An H atom (of a hydroxyl; nearest O at 0.996 and 1.63 Å; its O has Ga at 1.87 Å (which has 4 O), In at 2.17 Å (5 O)) at an O vacancy holding two H (charge +2; as one H on metal and a hydroxyl; the missing O was bonded to 1 Ga and 3 Zn; nearest metals Zn at 1.9 Å, Zn at 2.0 Å, Zn at 2.3 Å, Ga at 3.1 Å and Zn at 3.4 Å) in In-Ga-Zn oxide (amorphous, 2:1:3 metal atomic ratio) was studied in r2SCAN meta-GGA (remark: such values missed their lab check, which had only other elements; a learned potential made the glass), where its quadrupole coupling C_Q of ²H equals 0.200 MHz and its field-gradient asymmetry η equals 0.08.

Within LAK on r2SCAN geometries, an H atom (of a hydroxyl; nearest O at 0.995 and 1.68 Å; its O has In at 2.28 Å (which has 6 O), In at 2.36 Å (6 O), In at 2.53 Å (4 O)) at interstitial H (charge -1; as a hydroxyl; nearest metals In at 2.4 Å, In at 2.7 Å, In at 2.7 Å, In at 2.8 Å and Zn at 2.8 Å) in non-crystalline In-Zn oxide of metal composition In:Zn = 2:1 (remark: such values missed their lab check, which had only other elements; a learned potential made the glass; the structure isn't a minimum in HSE06; it may ionize in a larger cell; metals trap two of the electrons, and in HSE06 such forms are almost never as stable as charge +1) is found to have a quadrupole coupling C_Q of ²H of 0.202 MHz and a field-gradient asymmetry η of 0.08.

An H atom (neighbours Zn at 1.65 Å (which has 3 O), Zn at 1.79 Å (4 O); nearest O at 2.67 and 2.68 Å) at interstitial H (charge -1; as H on metal; nearest metals Zn at 1.6 Å, Zn at 1.8 Å, Ga at 2.8 Å, Zn at 2.9 Å and Zn at 2.9 Å) in amorphous Ga-Zn oxide (Ga:Zn = 1:1) was studied in r2SCAN meta-GGA (remark: such values missed their lab check, which had only other elements; a learned potential made the glass; usually not the lowest form at this charge), where its quadrupole coupling C_Q of ²H equals 0.064 MHz and its field-gradient asymmetry η equals 0.22.

An H atom (of a hydroxyl; nearest O at 0.964 and 1.92 Å; its O has Ga at 2.09 Å (which has 5 O), In at 2.13 Å (6 O), In at 2.48 Å (5 O)) at interstitial H (charge -1; as a hydroxyl; nearest metals Ga at 2.3 Å, Ga at 2.4 Å, In at 2.5 Å, Ga at 2.6 Å and In at 2.9 Å) in amorphous In-Ga-Zn oxide (In:Ga:Zn = 1:2:1) was studied in r2SCAN meta-GGA (remark: such values missed their lab check, which had only other elements; a learned potential made the glass; metals trap two of the electrons, and in HSE06 such forms are almost never as stable as charge +1; includes a lasting rearrangement of the glass), where its quadrupole coupling C_Q of ²H equals 0.296 MHz and its field-gradient asymmetry η equals 0.04.

Within r2SCAN meta-GGA, an H atom (neighbours Zn at 1.68 Å (which has 4 O), In at 1.94 Å (5 O); nearest O at 2.27 and 2.52 Å) at interstitial H (charge -1; as H on metal; nearest metals Zn at 1.7 Å, In at 1.9 Å, In at 2.7 Å, In at 3.3 Å and Ga at 3.3 Å) in In-Ga-Zn oxide (amorphous, 5:1:3 metal atomic ratio) (remark: such values missed their lab check, which had only other elements; a learned potential made the glass; usually not the lowest form at this charge; the sign means little, as η is near 1) is found to have a quadrupole coupling C_Q of ²H of 0.037 MHz and a field-gradient asymmetry η of 0.93.

An H atom (neighbours Ga at 1.72 Å (which has 4 O), In at 2.11 Å (5 O); nearest O at 2.43 and 2.49 Å) at interstitial H (charge -1; as H on metal; nearest metals Ga at 1.7 Å, In at 2.1 Å, Ga at 2.5 Å, Ga at 3.1 Å and Ga at 3.4 Å) in amorphous In-Ga oxide (In:Ga = 1:2) was studied in LAK on r2SCAN geometries (remark: such values missed their lab check, which had only other elements; a learned potential made the glass; usually not the lowest form at this charge), where its quadrupole coupling C_Q of ²H equals 0.036 MHz and its field-gradient asymmetry η equals 0.76.

Within HSE06 on r2SCAN geometries, an H atom (of a hydroxyl; nearest O at 0.993 and 1.74 Å; its O has Zn at 2.07 Å (which has 5 O), In at 2.25 Å (5 O), In at 2.26 Å (4 O)) at interstitial H (charge -1; as a hydroxyl; nearest metals Zn at 2.4 Å, Zn at 2.4 Å, Zn at 2.4 Å, Zn at 2.4 Å and In at 2.5 Å) in non-crystalline In-Zn oxide of metal composition In:Zn = 1:2 (remark: such values missed their lab check, which had only other elements; a learned potential made the glass; it may ionize in a larger cell; metals trap two of the electrons, and in HSE06 such forms are almost never as stable as charge +1) is found to have a quadrupole coupling C_Q of ²H of 0.209 MHz and a field-gradient asymmetry η of 0.01.

Within LAK on r2SCAN geometries, an H atom (neighbours Ga at 1.79 Å (which has 4 O), In at 1.80 Å (4 O); nearest O at 2.50 and 2.55 Å) at an O vacancy with one H 2.1 Å away (charge -1; as H on metal; the missing O was bonded to 1 In and 3 Zn; the metals nearest to the vacant site are Zn at 1.6 Å, Zn at 1.9 Å, In at 2.0 Å, Zn at 2.7 Å and Zn at 3.3 Å) in In-Ga-Zn oxide (amorphous, 3:1:1 metal atomic ratio) (remark: such values missed their lab check, which had only other elements; a learned potential made the glass; it may ionize in a larger cell; metals trap two of the electrons, and in HSE06 such forms are almost never as stable as charge +1) is found to have a quadrupole coupling C_Q of ²H of 0.074 MHz and a field-gradient asymmetry η of 0.17.

Within LAK on r2SCAN geometries, an H atom (neighbours Zn at 1.58 Å (which has 2 O), Ga at 1.83 Å (4 O); nearest O at 2.31 and 2.37 Å) at an O vacancy with one H 2.6 Å away (charge -1; as H on metal; the missing O was bonded to 1 Ga and 3 Zn; the metals nearest to the vacant site are Ga at 1.5 Å, Zn at 1.7 Å, Zn at 1.8 Å, Zn at 3.0 Å and Ga at 3.3 Å) in amorphous In-Ga-Zn oxide (In:Ga:Zn = 1:3:2) (remark: such values missed their lab check, which had only other elements; a learned potential made the glass; metals trap two of the electrons, and in HSE06 such forms are almost never as stable as charge +1) is found to have a quadrupole coupling C_Q of ²H of 0.080 MHz and a field-gradient asymmetry η of 0.18.

Within HSE06 on r2SCAN geometries, an H atom (of a hydroxyl; nearest O at 0.975 and 2.15 Å; its O has Ga at 1.86 Å (which has 4 O), Zn at 2.00 Å (4 O)) at interstitial H (charge +1; as a hydroxyl; nearest metals Ga at 2.4 Å, Zn at 2.4 Å, Ga at 2.9 Å, Zn at 3.0 Å and In at 3.3 Å) in In-Ga-Zn oxide (amorphous, 2:1:2 metal atomic ratio) (remark: such values missed their lab check, which had only other elements; a learned potential made the glass) is found to have a quadrupole coupling C_Q of ²H of 0.270 MHz and a field-gradient asymmetry η of 0.07.

Within r2SCAN meta-GGA, an H atom (of a hydroxyl; nearest O at 1.023 and 1.56 Å; its O has Ga at 1.98 Å (which has 4 O), Zn at 2.05 Å (4 O), In at 2.23 Å (6 O)) at interstitial H (charge +1; as a hydroxyl; nearest metals Zn at 2.4 Å, Ga at 2.5 Å, In at 2.6 Å, In at 2.8 Å and In at 2.9 Å) in In-Ga-Zn oxide (amorphous, 4:1:1 metal atomic ratio) (remark: such values missed their lab check, which had only other elements; a learned potential made the glass) is found to have a quadrupole coupling C_Q of ²H of 0.143 MHz and a field-gradient asymmetry η of 0.07.

Within HSE06 on r2SCAN geometries, an H atom (neighbours In at 1.71 Å (which has 5 O); nearest O at 2.49 and 2.53 Å) at an O vacancy holding one H (charge -1; as H on metal; the missing O was bonded to 1 In and 2 Ga; nearest metals Ga at 1.7 Å, Ga at 1.8 Å, In at 2.4 Å, Zn at 2.8 Å and Zn at 3.2 Å) in amorphous InGaZnO4 (remark: such values missed their lab check, which had only other elements; a learned potential made the glass; metals trap two of the electrons, and in HSE06 such forms are almost never as stable as charge +1) is found to have a quadrupole coupling C_Q of ²H of 0.062 MHz and a field-gradient asymmetry η of 0.14.

An H atom (neighbours Ga at 1.62 Å (which has 3 O), Zn at 1.90 Å (3 O); nearest O at 2.78 and 2.78 Å) at an O vacancy holding one H (charge -1; as H on metal; the missing O was bonded to 2 Ga and 1 Zn; nearest metals Ga at 1.6 Å, Zn at 2.0 Å, Ga at 2.9 Å, Zn at 3.0 Å and Zn at 3.3 Å) in non-crystalline Ga-Zn oxide of metal composition Ga:Zn = 1:5 was studied in HSE06 on r2SCAN geometries (remark: such values missed their lab check, which had only other elements; a learned potential made the glass; metals trap two of the electrons, and in HSE06 such forms are almost never as stable as charge +1), where its quadrupole coupling C_Q of ²H equals 0.064 MHz and its field-gradient asymmetry η equals 0.30.

An H atom (of a hydroxyl; nearest O at 0.976 and 1.94 Å; its O has Zn at 2.06 Å (which has 4 O), Zn at 2.14 Å (5 O), Zn at 2.15 Å (4 O)) at interstitial H (charge -1; as a hydroxyl; nearest metals Zn at 2.4 Å, Zn at 2.5 Å, Zn at 2.7 Å, Zn at 2.8 Å and In at 2.8 Å) in non-crystalline In-Zn oxide of metal composition In:Zn = 1:5 was studied in LAK on r2SCAN geometries (remark: such values missed their lab check, which had only other elements; a learned potential made the glass; it may ionize in a larger cell; metals trap two of the electrons, and in HSE06 such forms are almost never as stable as charge +1; includes a lasting rearrangement of the glass), where its quadrupole coupling C_Q of ²H equals 0.258 MHz and its field-gradient asymmetry η equals 0.03.

Within r2SCAN meta-GGA, an H atom (neighbours Ga at 1.53 Å (which has 3 O); nearest O at 2.55 and 2.58 Å) at an O vacancy holding one H (charge -1; as H on metal; the missing O was bonded to 3 Ga; nearest metals Ga at 1.6 Å, Ga at 1.7 Å, Ga at 2.1 Å, Ga at 3.4 Å and Ga at 3.5 Å) in In-Ga-Zn oxide (amorphous, 1:4:1 metal atomic ratio) (remark: such values missed their lab check, which had only other elements; a learned potential made the glass; metals trap two of the electrons, and in HSE06 such forms are almost never as stable as charge +1) is found to have a quadrupole coupling C_Q of ²H of 0.081 MHz and a field-gradient asymmetry η of 0.05.

Within r2SCAN meta-GGA, an H atom (neighbours Zn at 1.66 Å (which has 3 O), In at 2.03 Å (5 O), In at 2.44 Å (5 O); nearest O at 2.71 and 2.76 Å) at an O vacancy holding two H (charge +2; as one H on metal and a hydroxyl; the missing O was bonded to 3 In and 1 Zn; nearest metals Zn at 1.8 Å, In at 2.2 Å, In at 2.3 Å, In at 2.8 Å and In at 3.0 Å) in non-crystalline In-Zn oxide of metal composition In:Zn = 1:1 (remark: such values missed their lab check, which had only other elements; a learned potential made the glass; the sign means little, as η is near 1) is found to have a quadrupole coupling C_Q of ²H of 0.041 MHz and a field-gradient asymmetry η of 0.88.